## tetragonal Cd2ZnSeTe2 (100) (space group I-4m2), 8.8 Å slab
DFT (r2SCAN) results
IP: 5.55 eV

## tetragonal CrAu12In3 (space group P4/mmm), cadmium substitutional on indium (Cd_{In}) (site 1 of 2), 1 in every 6 substituted
SOGGA results
DOS within ~0.4 eV of EF: 0.383 states/eV per atom
degree of spin polarisation around EF: 1.66 %
cell spin magnetic moment: 8.472 μB
largest local magnetic moment (spin contribution): 3.641 μB

## tetragonal InGaWO6 (space group P-421m)
DFT-PBEsol results
ΘD (elastic): 496.5 K

## orthorhombic Pt5Cu (space group Cmmm), neutral vacant copper site (Va_{Cu}), 36-atom supercell
vdW-DF-C09 results
DOS within ~0.4 eV of EF: 1.091 states/eV per atom

## trigonal CsCu3S2 (space group P-3m1), chlorine substitutional on sulfur (Cl_{S}), 1 in every 12 substituted
AM05 results
cell spin magnetic moment: 0.999 μB
largest local magnetic moment (spin contribution): 0.117 μB

## eta-carbide-type Ti4Cu2O, hafnium substitutional on titanium (Hf_{Ti}) (6-fold site), 1 in every 16 substituted
DFT (LDA) results
DOS within ~0.4 eV of EF: 0.975 states/eV per atom
cell spin magnetic moment: 0.001 μB
largest local magnetic moment (spin contribution): 0.000 μB

## orthorhombic Ca6HfSe5S3 (space group Fmm2)
hybrid DFT (HSE06) results
calculated Eg: 2.94 eV

## BaCa2Mg2Sn2 (space group R-3m), (10-11) surface, 4.3 Å film
HISS results
work function: 3.18 eV

## tetragonal CoNi2Cu2Al5 (space group P4mm)
DFT-PBEsol results
lowest optical phonon frequency at Γ (imaginary shown as negative): 92.92 cm⁻¹

## Sc4ZrPd5 (space group P4/mmm), (101) surface, 9.5 Å film
hybrid DFT (HSE06) results
remark: doubtful: it includes the strain energy of another functional's geometry
surface energy σ: 1.59 J m-2

## tetragonal Co2Ni3Si10 (space group I4/mmm), germanium substitutional on silicon (Ge_{Si}) (site 1 of 3), dopant: Ge, 2.5%
hybrid DFT (HSE06) results
DOS within ~0.4 eV of EF: 0.132 states/eV per atom

## La9Al3O2 (space group P-3m1)
r²SCAN+D3(BJ)-ATM results
DOS within ~0.4 eV of EF: 0.847 states/eV per atom

## triclinic Pb7S2Se3Te2 (space group P-1), bismuth substitutional on selenium (Bi_{Se}) (site 1 of 2), 1 in every 6 substituted
SCAN results
remark: doubtful: it includes the strain energy of another functional's geometry
substitutional energy: 2.04 eV

## FePd2Ni5 (space group Pbam), neutral Fe-on-Ni antisite (site 3 of 3), 32-atom cell
hybrid DFT (HSE06) results
remark: doubtful: the cells may be in different spin or electronic states, so their differences needn't come from the stated change
DOS within ~0.4 eV of EF: 0.297 states/eV per atom
degree of spin polarisation around EF: -42.63 %
cell spin magnetic moment: 36.67 μB

## cubic PdNiZnIn (110) (space group F-43m), 6.5 Å slab
DFT (LDA) results
DOS within ~0.2 eV of EF: 0.518 states/eV per atom

## tetragonal Al2BAs3 (100) (space group I-4m2), 7.5 Å slab
N12-SX results
electron affinity: 4.30 eV